Calculations on GeSi5 [P21/m, no. 11] with HSE yield a shortest distance between non-H atoms of 2.348 Å.